Simulation summary

Fe2SSe, sheet by GGA-PBE (remark: doubtful: the k-mesh, or the interpolation on it, may be too coarse) → vacuum work function 4.5 eV
Zn2STe (R3m) by Stillinger-Weber (force field) → C44 28.07 GPa, ν_VRH 0.330, longitudinal wave velocity of the polycrystalline aggregate 5.379 km/s, v_t (polycrystal) 2.710 km/s, θ_D from elastic constants 312.5 K
In2Al3P2As3 (Cm), +2.4% uniaxial strain along [001] by HSE06@PBE → theoretical lowest direct band-gap energy E_dir 1.579 eV
CSnTeZn (I212121, No. 24) by PET-OMat-S (machine-learned potential) → formation energy from the elements 0.4 eV atom⁻¹
hcp Ag (P63/mmc), -1% uniaxial strain along [0001] by SCC-DFTB (tight binding) → electronic DOS in a window of about ±0.2 eV centered on the Fermi energy 0.353 states/eV per atom, average electron speed at the Fermi level 10.69 10⁵ m/s, total energy per atom referenced to zero strain 0.439 meV atom⁻¹, σ (uniaxial, tension positive) -0.856 GPa
AsTe (Fm-3m, No. 225), (001) biaxial strain, ε = +0.5% by GGA-PBEsol → mass density 6.665 g/cc, mean NN distance 2.919 Å, shortest Te–X distance (X in the first shell) 2.919 Å, distance from tellurium to the furthest atom in its first coordination sphere 2.940 Å, relative change in the (001) interplanar spacing -0.198 %
Cu2Al2SSe3 (C2) by LDA → hole effective mass (harmonic mean over directions) 0.366 m0
PtSi2Zr (Pmn21, No. 31), (001) biaxial strain, ε = -1.5% by GGA-PBEsol → lattice parameter a 4.003 Å, lattice parameter b 5.664 Å, cell parameter along the c axis 5.380 Å, mass density 9.324 g/cc, mean NN distance 2.545 Å, shortest Zr–X distance (X in the first shell) 2.732 Å